{"compound": "IrNiSi", "space_group": "P42/mmc, #131", "method": "MACE-MPA-0 (machine-learned potential)", "bulk modulus K [GPa]": 192}
{"compound": "CaIrGaMg", "space_group": "R3m, #160", "method": "GGA-PBEsol", "bulk modulus K [GPa]": 56}
{"compound": "K2Te5", "space_group": "C2/m, #12", "method": "PET-OMAD-S (machine-learned potential)", "bulk modulus K [GPa]": 20}
{"compound": "KHBr2", "space_group": "C2/c, #15", "method": "GGA-PBEsol", "bulk modulus K [GPa]": 9}
{"compound": "ScCd2BiO6", "space_group": "R3", "method": "SevenNet-0 (machine-learned potential)", "bulk modulus K [GPa]": 132}
{"compound": "WMoCo2", "space_group": "Cmmm", "method": "GGA-PBEsol", "bulk modulus K [GPa]": 295}
{"compound": "HfMoGa", "space_group": "Imma, #74", "method": "GGA-PBEsol", "bulk modulus K [GPa]": 173}
{"compound": "LiHfRhGe", "space_group": "F-43m, #216", "method": "PET-OMAD-S (machine-learned potential)", "bulk modulus K [GPa]": 144}
{"compound": "Hf3Co4Zn", "space_group": "R-3m, #166", "method": "MACE-MPA-0 (machine-learned potential)", "bulk modulus K [GPa]": 162}
{"compound": "MgPbHg2S4", "space_group": "I-42m, #121", "method": "PET-OMAD-S (machine-learned potential)", "bulk modulus K [GPa]": 52}
{"compound": "ordered Sn0.4Ge0.6S0.4Te0.6", "space_group": "Cm, #8", "method": "PET-MAD-S 1.6 (machine-learned potential)", "bulk modulus K [GPa]": 27}
{"compound": "Ti5MoCo4", "space_group": "P4/mmm", "method": "MACE-MPA-0 (machine-learned potential)", "bulk modulus K [GPa]": 163}
{"compound": "TiNb2Co", "space_group": "Imm2, #44", "method": "GGA-PBEsol", "bulk modulus K [GPa]": 173}
{"compound": "KTlBa2Br6", "space_group": "R3, #146", "method": "GGA-PBEsol", "bulk modulus K [GPa]": 16}
{"compound": "Zn6ZrO8", "space_group": "Fm-3m, #225", "method": "MACE-MPA-0 (machine-learned potential)", "bulk modulus K [GPa]": 135}
{"compound": "OsPd5", "space_group": "Cmmm", "method": "GGA-PBEsol", "bulk modulus K [GPa]": 235}